Calculated properties

According to LAK on r²SCAN geometries, InGaZnO4 (R3m) doped with zirconium to 4.9×10²⁰ atoms/cm³ (4% of the indium sites) (crystal with Ga and Zn in separate layers, periodic array of neutral dopants, at the undoped r2SCAN lattice, no spin-orbit coupling) (remark: the same calculation in HSE06 missed its lab check) has an optical effective mass along the c axis (undoped host, rigid bands, same electron concentration) of 0.361 mₑ and a m*_opt ⊥ c (undoped host, rigid bands, same n) of 0.358 mₑ.
At the hybrid DFT (HSE06) level, an O atom (bonded to 1 S at 1.50 Å and 1 Zn at 2.04 Å with an angle of 128°; bonded to the added S; 1.5 Å into the amorphous InGa3Zn2O8 from the interface) at an O vacancy with added S (charge +6; 0.3 Å into the amorphous InGa3Zn2O8 from the interface) in a stack of bilayer of a-Al2O3 on top of a-InGa3Zn2O8 (remark: one small model of the interface; includes a wider rearrangement of the stack; an unsure alignment; atoms move off their sites; the passivant doesn't stay bonded at the defect) shows an O IAO charge (ground state) of -0.91 e.